Computed values

Q: What does DFT (PBEsol) give for CaAgRhH6 (calcium silver rhodium hydride) in #216 (+0.75% uniaxial strain along [001]) (remark: without LO-TO splitting)?
A: The top zone-centre optical mode is 1903 cm⁻¹.

Q: What does Stillinger-Weber (force field) give for ordered Cd0.75Zn0.25S0.5Te0.5 in #160?
A: The Hill-averaged shear modulus GH is 27.65 GPa, the isotropic Young's modulus in the Voigt–Reuss–Hill (VRH) scheme is 70.79 GPa, the single-crystal elastic constant C11 is 88.88 GPa, the single-crystal elastic constant C12 is 33.75 GPa, the single-crystal elastic constant C13 is 34.13 GPa and the single-crystal elastic constant C33 is 102.6 GPa.

Task: estimate the SG4 result for intermetallic V2Ru3Zn in #123.
Answer: volume 13.2 Å^3/atom

Q: What does DFT (r2SCAN) give for RbCuSe (rubidium copper selenide) in #187?
A: The volume is 26.1 Å^3/atom.

Task: estimate the HSE03+SOC result for intermetallic BaZnGa2Al in #119 (+2% uniaxial strain along [001]).
Answer: average DOS within approximately ±0.2 eV of the Fermi level 0.277 states/eV per atom, energy difference ΔE with respect to the unstrained lattice 1.960 meV per atom and stress along the uniaxial loading direction (positive for tension) 1.366 GPa

Task: estimate the vdW-DF-cx result for VPdSi (vanadium palladium silicide) in #194 (remark: doubtful: it includes the strain energy of another functional's geometry).
Answer: ΔHf -0.40 eV atom⁻¹

Q: What does SevenNet-l3i5 (machine-learned potential) give for TaAg2AsO6 in #2?
A: The lowest q = 0 optical phonon frequency ν_opt (minus sign if imaginary) is 33.69 cm⁻¹.

Task: estimate the DFT (PBEsol) result for WNb2Rh3 in P4/mmm.
Answer: average DOS within approximately ±0.2 eV of the Fermi level 0.765 states/eV per atom, Hill-averaged shear modulus GH 104.9 GPa, isotropic Young's modulus in the Voigt–Reuss–Hill (VRH) scheme 278.1 GPa, single-crystal elastic constant C11 473.7 GPa, single-crystal elastic constant C12 125.1 GPa and single-crystal elastic constant C13 188.5 GPa

Q: What does Stillinger-Weber (force field) give for HgZn2Se3 (mercury zinc selenide) in #44?
A: The bulk modulus is 60 GPa.

Q: What does DFT (PBEsol) give for WRb3O3F3 in #146?
A: The bulk modulus is 32 GPa.

Task: estimate the PET-OMAD-S (machine-learned potential) result for ZrMoSi in Fmmm.
Answer: ΔHf -0.58 eV atom⁻¹

Task: estimate the hybrid DFT (HSE06) result for Co4CuAgAl2 in Cmmm (remark: without LO-TO splitting).
Answer: top zone-centre optical mode 303 cm⁻¹

Task: estimate the hybrid DFT (HSE06) result for Be3Zn2S5 in R3m.
Answer: theoretical minimum direct band gap 4.396 eV

Task: estimate the vdW-DF3-opt2 result for Mn4ZnAl in Cmmm.
Answer: theoretical electronic band gap 0.00 eV

Q: What does GAM give for intermetallic MnCo2Zn4 in #166?
A: The volume is 13.5 Å^3/atom.

Task: estimate the DFT (PBEsol) result for Sr2NbSnO6 (strontium niobium tin oxide) in #87.
Answer: lowest q = 0 optical phonon frequency ν_opt (minus sign if imaginary) -105.6 cm⁻¹

Task: estimate the DFT (LDA) result for CaAu2Si2 (calcium gold silicide) in #139.
Answer: average DOS within approximately ±0.2 eV of the Fermi level 0.275 states/eV per atom

Task: estimate the DFT (PBEsol) result for intermetallic Ti2HfBi in #123.
Answer: volume 19.5 Å^3/atom

Q: What does optB86b-vdW give for Ti2WIn in P4/mmm?
A: The volume is 17.3 Å^3/atom.

Task: estimate the mBEEF result for intermetallic TaTiRh4Al6 in #139.
Answer: average DOS within approximately ±0.4 eV of the Fermi level 0.323 states/eV per atom and ΔE_mix vs. P4/mmm TiRh2Al3 and P4/mmm TaRh2Al3 -9.803 meV per atom

Task: estimate the evGW@r²SCAN result for Li5CuO4 (lithium copper oxide) in #12.
Answer: theoretical electronic band gap 4.61 eV

Task: estimate the DFT (r2SCAN) result for ordered GaP0.2As0.2Sb0.6 in #160 (remark: doubtful: two programs disagree under PBEsol).
Answer: c-axis lattice parameter 51.25 Å

Q: What does PET-OMat-S (machine-learned potential) give for La2PdNiSb2 (lanthanum palladium nickel antimonide) in #187?
A: The volume is 24.8 Å^3/atom.

Q: What does DFT (LDA) give for ZnTi in P4/nmm?
A: The average DOS within approximately ±0.2 eV of the Fermi level is 0.748 states/eV per atom and the average band velocity magnitude at EF is 3.063 10⁵ m/s.

Task: estimate the DFT (PBEsol) result for intermetallic AuNi2 in #139.
Answer: ΔHf 0.11 eV atom⁻¹

Task: estimate the M08-HX result for InCl in P63/mmc.
Answer: theoretical electronic band gap 4.17 eV

Q: What does hybrid DFT (HSE06) give for Ge5C in #119?
A: The theoretical electronic band gap is 0.00 eV.

Task: estimate the B1WC result for ordered BBr0.5I2.5 in #6.
Answer: theoretical minimum direct band gap 4.074 eV

Task: estimate the rVV10 result for CoC2N2S2 in #12 (at 1 GPa).
Answer: net magnetization 0.14 μB/atom

Q: What does DFT (r2SCAN) give for intermetallic WCoPt in #44 (-1% uniaxial strain along [010])?
A: The maximum first-shell bond length around platinum is 2.713 Å and the mean lateral strain ε_lat is 0.404 %.

Q: What does rVV10 give for GaCl (gallium chloride) in #12 (remark: doubtful: it relaxed to a cell whose proportions differ from the given one's by over 8%)?
A: The theoretical electronic band gap is 0.00 eV.

Q: What does BEEF-vdW give for intermetallic PtRh in #166?
A: The average DOS within approximately ±0.4 eV of the Fermi level is 1.694 states/eV per atom.